{"formula": "PtHg2", "sg": "P4/mmm", "expt.": "Debye temperature 167 K (tetragonal, from two-phase Hg63Pt37 sample, Mössbauer recoil-free fraction)", "xc": "optB86b-vdW", "longitudinal speed of sound [km/s]": 3.02, "transverse speed of sound [km/s]": 1.38, "Debye temperature [K]": 160}
{"formula": "Ni2ZrSn", "sg": "Fm-3m, #225", "expt.": "Debye temperature 318 K (Heusler)", "xc": "vdW-DF3-opt2", "longitudinal speed of sound [km/s]": 5.01, "transverse speed of sound [km/s]": 2.35, "Debye temperature [K]": 312}